DFT results

Formula  Space group  Case  Functional  Remark  Calculated band-gap energy [eV]  experiment
MgAgInTe3  Cm  on the lattice of MgAgGaTe3  M05-2X  -  3.88  -
Nb₂PtSe₆  C2/m, monoclinic  -  HLE17  -  0.00  -
Sc3RhIr2Ge3  Amm2  -  AM05  -  0.00  -
C₂GaW₃  P6₃/mmc, hexagonal  -  HSE03  -  0.00  -
SnTe₂Zn  P6₃mc, hexagonal  -  HSE06  -  0.57  -
Ag₂Cu₃Rh  Amm2, orthorhombic  -  HSE06  -  0.00  -
Ge₅Se₅SnTe  P2/m, monoclinic  under 1 GPa pressure  PBEsol  -  0.00  -
arsenic monosulfide (AsS)  C2/c, monoclinic  under 6 GPa pressure  HSE06+D3  -  1.70  AsS (α-realgar, P21/c) at ambient pressure: band gap = 2.4 eV
GeMo₂Ni₂Si₃  P4mm, tetragonal  -  HSE06  -  0.00  -
C₆H₆IP  P2₁/m, monoclinic  -2.4% uniaxial strain parallel to [010]  rVV10  -  2.44  -
FeLaSi  P4/nmm, tetragonal  (100) biaxial strain, ε = +3%  LDA  -  0.00  -
Co₂CuHf₂  P4/mbm, tetragonal  -  HSE06  doubtful: it relaxed to a cell whose proportions differ from the given one's by over 8%  0.00  -
NiO₄Pt  P3̄m1, trigonal  -3% uniaxial strain parallel to [0001]  HSE06  -  1.23  -
Al₃Au₂  P3̄m1, trigonal  -  optB86b-vdW  -  0.00  -
Ba₄Co₄Ge₃Si  I4mm, tetragonal  (001) biaxial strain, ε = +0.5%  N12  -  0.00  -
LuNi₆Se₈  Fm3̄m, cubic  lattice fixed to that of LuCu₆Se₈  r²SCAN  -  0.00  -
gadolinium tantalate (GdTaO₄)  P2/c, monoclinic  -  HSE06  -  5.63  -
Ag₃Ba₂Ga₄Pd  P4̄m2, tetragonal  -  r2SCAN+SOC  -  0.00  -
Ge₈MoV₃  Immm, orthorhombic  -  PBEsol  -  0.00  -
AgBaHfNaS₄  I4̄, tetragonal  -  HSE06  -  2.98  -
Pt3Al  I4/mcm  -  HSE06  -  0.00  -
CuLaSn₂  Cmcm, orthorhombic  -  MS-PBEl  -  0.00  -
L12 InPt₃  -  -0.8% uniaxial strain parallel to [110]  LDA  -  0.00  unstrained InPt3 (Cu3Au type, Pm-3m): band gap = 0 eV (a metal, no gap)
Ag₅Pd₅Sn₂  Pmmm, orthorhombic  -  LDA  -  0.00  -
NbPt2S4Se2  C2/m  at 6 GPa  HSE06+D3(BJ)  -  0.00  -
Ge₅In₂  R3̄m, rhombohedral  -  HSE06  -  0.00  -
AlLa₃MnS₇  P6₃, hexagonal  ferromagnetic  r²SCAN  -  1.43  -
Ge₂NpRh₂  I4/mmm, tetragonal  +3% uniaxial strain parallel to [001]  LDA  -  0.00  -
Bi₂La₄Sb₂ScZr₃  C2, monoclinic  -  HSE06  -  0.00  -
Na₂Se₃Si  Cmc2₁, orthorhombic  biaxially strained by +1% in the (001) plane, cell otherwise fixed  r²SCAN  -  2.67  -
BiErZr  P4/nmm, tetragonal  under 3 GPa pressure  HSE06  -  0.00  -
CoIr₄Zn  P4/mmm, tetragonal  -  PBEsol+SOC  -  0.00  -